## AgP2 (P21/c)
hybrid DFT (HSE06) results
calculated electronic band gap: 1.23 eV

## C2 N4 Pb1 Sr1 (No. 166)
DFT (r2SCAN) results
V/N: 17.3 Å^3/atom

## N2 Si1 Sr1 (No. 14)
DFT (r2SCAN) results
static dielectric constant κ: 14.5

## C1 Sn1 Ti1 V1 (No. 164)
r²SCAN+rVV10 results
net spin moment: 0.00 μB/atom

## B1 F7 K1 Sb1 (No. 160)
r²SCAN+rVV10 results
V/N: 16.4 Å^3/atom

## Ca1 La1 Ru1 Zn4 (No. 129)
r²SCAN+rVV10 results
ρ_calc: 6.69 g/cm^3
energy above the convex hull of competing phases: 36 meV atom⁻¹
atomisation energy per atom: 3.13 eV per atom
density of states at the Fermi level: 0.73 per eV per atom

## alpha-KBH4 (No. 216)
r²SCAN+rVV10 results
net spin moment: 0.00 μB/atom

## I1 Ni2 Y2 (No. 187)
r²SCAN+rVV10 results
V/N: 22.7 Å^3/atom

## Mg1 Ru2 Y3 (No. 123)
DFT (r2SCAN) results
V/N: 22.6 Å^3/atom

## Ca2 Cl7 Cs3 (No. 139)
r²SCAN+rVV10 results
pressure coefficient of the mean refractive index: 19.15 10⁻³ per GPa
maximum stress-optic coefficient: 8.55 per TPa
maximum M_2 (longitudinal acoustic mode): 10.57 10⁻¹⁵ s³/kg
highest value of the Brillouin figure n⁷p²/(ρv): 198 10⁻⁹ m² s/kg

## Na2 Nb3 O9 Rb1 (No. 158)
DFT (r2SCAN) results
V/N: 12.7 Å^3/atom

## Ni3 P10 Si7 (No. 8), temperature: 800
PET-MAD, by classical dynamics at 300 K results
linear CTE at 300 K (MD, universal potential): 6.5 ×10⁻⁶ K⁻¹